Calculated properties

[DFT (PBEsol)] fcc Co(111) slab, film 10.0 angstroms in thickness: surface energy = 2.51 J/m2; vs experiment: Co (Fm-3m): mean surface energy = 2.282 J/m² (high temperature, near melting point)
[PBE+D3(BJ)] monoclinic ordered MoTe0.75S1.25 (Cm): ΔH_f = -0.71 eV atom⁻¹
[DFT (PBE)] Os (P63/mmc), neutral H interstitial, 36-atom cell: N(E) within ~0.4 eV of E_F = 0.583 states/eV per atom
[DFT-LDA] trigonal MoSiC2 (P3m1), neutral Si vacancy (site 1 of 2), 32-atom host supercell, chemical potentials taken from the elemental phases (remark: doubtful: it includes the strain energy of another functional's geometry): defect formation energy = 5.87 eV
[DFT (PBEsol)] rhombohedral CsGeCl3(11-20) slab (R3m), film 3.9 angstroms in thickness: valence band maximum below the vacuum level = 5.70 eV
[DFT (PBEsol)] tetragonal NbTiZrN3 (I4mm), Mn atom occupying a Ti lattice site, 1/5 substitution (remark: doubtful): a = 3.104 angstrom, lattice constant c = 13.13 angstrom, ⟨d⟩ from the doped site to its 6 NNs = 2.157 angstrom, change in average atomic volume = -0.597 %
[DFT (PBE)] hexagonal ordered NiAs0.5Sb0.5 (P-6m2), neutral As-on-Ni antisite defect, 32-atom host supercell, chemical potentials taken from the elemental phases: defect formation energy = 1.94 eV
[DFT (PBE)] trigonal Nb2SrBa3O9 (P-3m1), Ta atom occupying a Nb lattice site, 1/4 substitution: calculated width of the largest electronic gap close to E_F = 3.056 eV, calculated energy gap between occupied and unoccupied states = 3.056 eV